First-principles data

[r2SCAN meta-GGA] CSi7 (space group Pm): C-site bond length averaged over the 4 nearest neighbours = 2.021 Å